| crystal | space group | system | theory | remark | formation energy [eV] |
|---|---|---|---|---|---|
| Cs2IrFCl5 | I4mm | point defect F_i×, 36-atom supercell, referenced to the pure elements | GGA-PBEsol | - | -0.78 |
| HfWO5 | C2/m | neutral Xe interstitial, 28-atom cell, from the pure elements | r²SCAN | - | 3.44 |
| YAgPd6O8 | Pm-3 | neutral O vacancy, 32-atom cell, from the pure elements | vdW-DF-cx | doubtful: it includes the strain energy of another functional's geometry | 2.97 |
| Pt4NiCuAl9 | Cm | point defect V_Pt× (site 1 of 4), 45-atom supercell, referenced to the pure elements | PET-OMat-S (machine-learned potential) | - | 2.39 |
| KInO2 | R-3m | neutral K interstitial, 28-atom cell, from the pure elements | optB86b-vdW | doubtful: it includes the strain energy of another functional's geometry | 4.38 |
| Zr3S | P1 | point defect Ar_i×, in the sulfur-rich limit, using a cell of 32 atoms | r2SCAN+D3(BJ)-ATM | - | 6.72 |
| NbW2SnS8 | P3m1 | neutral S vacancy (site 4 of 8), 36-atom cell, from the pure elements | r²SCAN | doubtful: it includes the strain energy of another functional's geometry | 2.34 |
| ZrSi3O8 | Cmmm | point defect V_Si× (site 2 of 2), 24-atom supercell, referenced to the pure elements | SCAN | doubtful: it includes the strain energy of another functional's geometry | 12.63 |
| Th3P4-type La3Te4 | - | point defect Ar_i×, in the tellurium-rich limit, using a cell of 28 atoms | SOGGA | doubtful: it includes the strain energy of another functional's geometry | 3.37 |
| Ta3Ru2Al | P4/mmm | point defect V_Ta× (next to 4 Al, 4 Ru and 4 Ta), 24-atom supercell, referenced to the pure elements | PET-OMat-S (machine-learned potential) | - | 2.01 |
| ilmenite CdSnO3 | - | point defect C_i×, 40-atom supercell, referenced to the pure elements | r2SCAN+D3(BJ) | - | 5.46 |
| ScTiNi4Ga2 | P-6m2 | point defect V_Ni× (next to 3 Ga, 4 Ni, 3 Sc and 1 Ti), 32-atom supercell, referenced to the pure elements | HSE | doubtful: it includes the strain energy of another functional's geometry | 1.30 |
| Ca3Ag4Al7 | P-1 | neutral Al vacancy (10-fold site), 28-atom cell, from the pure elements | r2SCAN+rVV10 | doubtful: it includes the strain energy of another functional's geometry | 1.42 |
| Au4Al | I4/m | point defect H_i×, in the gold-rich limit, using a cell of 25 atoms | LDA | doubtful: it includes the strain energy of another functional's geometry | 0.49 |
| Ca2Ag3Ga4Al | P-4m2 | point defect V_Ag× (8-fold site), 30-atom supercell, referenced to the pure elements | r²SCAN | - | 1.21 |
| Zn2Cr3AlSe8 | R-3m | point defect V_Se× (next to 1 Al, 2 Cr and 1 Zn), 28-atom supercell, referenced to the pure elements | PET-OMat-S (machine-learned potential) | - | 2.68 |
| tetragonal Ag2HgI4 | - | point defect V_Ag× (site 1 of 2), 35-atom supercell, referenced to the pure elements | r2SCAN+D3(BJ) | doubtful: it includes the strain energy of another functional's geometry | 1.03 |
| MgHf3Pd4 | P4/mmm | neutral Mg vacancy, 32-atom cell, from the pure elements | GGA-PBEsol | - | 2.14 |
| Sc4PdAg3 | P4/mmm | point defect V_Sc× (8-fold site), 32-atom supercell, referenced to the pure elements | HSE | doubtful: it includes the strain energy of another functional's geometry | 2.05 |
| Ti3Ta3C4Si2 | P-3m1 | point defect V_Si×, 48-atom supercell, referenced to the pure elements | SevenNet-l3i5 (machine-learned potential) | - | 1.77 |
| CsMgAgS2 | Cmme | neutral S-on-Ag antisite, 30-atom cell, from the pure elements | LDA | doubtful: it includes the strain energy of another functional's geometry | 1.05 |
| Ti2Fe3Ge2 | R3m | point defect V_Ge× (11-fold site), 28-atom supercell, referenced to the pure elements | GGA-PBEsol | - | 4.90 |
| CaMnGe2O7 | C2 | point defect Ar_i×, 33-atom supercell, referenced to the pure elements | GGA-PBEsol | doubtful: the cell, or its vacuum, may be too small for this result | 3.72 |
| NaCaIrH6 | F-43m | point defect Ir_Na×, 72-atom supercell, referenced to the pure elements | GGA-PBEsol | - | 4.76 |
| VPd5As | P4/mmm | neutral Pd vacancy (12-fold site), 28-atom cell, from the pure elements | GGA-PBEsol | - | 1.99 |
| La2YFe9 | R-3m | point defect V_La×, 36-atom supercell, referenced to the pure elements | r²SCAN | - | 1.92 |
| SrIr2Zn | R-3m | point defect V_Ir×, 32-atom supercell, referenced to the pure elements | r²SCAN | - | 0.94 |
| CaAuBi2 | P4/nmm | point defect V_Au×, 32-atom supercell, referenced to the pure elements | HSE | doubtful: it includes the strain energy of another functional's geometry | 0.49 |
| Sc3RuCoGa4 | P3 | point defect Co_i×, 27-atom supercell, referenced to the pure elements | PET-OMat-S (machine-learned potential) | - | 1.55 |
| ordered Na0.5Li0.5YF4 | Cmcm | point defect Li_i×, 24-atom supercell, referenced to the pure elements | HSE | doubtful: two programs disagree under PBEsol | 1.46 |
| TlGeI3 | Pnma | point defect V_Ge×, 40-atom supercell, referenced to the pure elements | GAM | doubtful: it includes the strain energy of another functional's geometry | 1.74 |
| IrAg2Zn5 | C2/m | point defect Ag_Ir×, 32-atom supercell, referenced to the pure elements | GGA-PBEsol | - | 0.78 |